First-principles data

formula  space group  case  method  result
orthorhombic Li<sub>3</sub>MnO<sub>4</sub>  Pmn2<sub>1</sub>, orthorhombic  -  SOGGA  largest atomic spin magnetic moment 1.618 μ_B
CrMn2C  Cmcm  neutral C vacancy, 24-atom cell  DFT (r2SCAN)  mean density of states in a window of roughly ±0.4 eV centred on E<sub>F</sub> 0.918 states/eV per atom
SrPd<sub>2</sub>Sb<sub>2</sub>  -  (100) surface slab, thickness ≈ 14 Å, Ni substituted for the outermost Pd  DFT (PBEsol)  ⟨d<sub>NN</sub>⟩ 2.718 angstrom; thickness between the outermost atoms 11.95 angstrom; distance from a substituted site to the nearest host atom in the film 2.443 angstrom
hexagonal ZrCoZn  P-62m, hexagonal  (10-10) surface plane, 5.9 Å thin film  DFT (PBEsol)  mean density of states in a window of roughly ±0.2 eV centred on E<sub>F</sub> 0.886 states/eV per atom
ilmenite-type CaSnO<sub>3</sub>  -  (10-11) surface plane, 18.2 Å thin film  HISS+SOC  E<sub>vac</sub> − E<sub>CBM</sub> 2.0 eV
rhombohedral In<sub>2</sub>S<sub>3</sub>  R-3c, rhombohedral  (11-20) surface plane, 13.1 Å thin film  PBEsol+D3(BJ)  E<sub>vac</sub> − E<sub>CBM</sub> 5.7 eV
monoclinic Y<sub>2</sub>RhSi<sub>2</sub>  C2/m, monoclinic  silver incorporated on the rhodium sublattice (AgRh), 1 in every 6 substituted  DFT (r2SCAN)  lattice parameter a 10.55 angstrom; unit-cell parameter b 4.230 angstrom; length of lattice vector c 10.11 angstrom; average distance from the dopant site to its 4 nearest neighbors 2.624 angstrom; relative variation of the volume per atom 0.805 %
cubic Hf<sub>4</sub>Co<sub>7</sub>Ge<sub>6</sub>  Im-3m, cubic  platinum incorporated on the germanium sublattice (PtGe), 1 in every 12 substituted  MS-B86bl  mean density of states in a window of roughly ±0.4 eV centred on E<sub>F</sub> 0.464 states/eV per atom